DFT results

[PBEsol] Mo adatom on MoSi₂(103) (C11b, Mo/Si termination), without surface reconstruction (remark: the same calculation in r2SCAN missed its lab check on pure metals' adatoms; its lowest form is Mo on Si's site plus Si adatom; a lower path may exist; this ideal face wouldn't be stable in equilibrium; may not be converged with the cell's size): activation energy of diffusion, formation plus migration (across [010], stoichiometric crystal at 300 °C) = 3.79 eV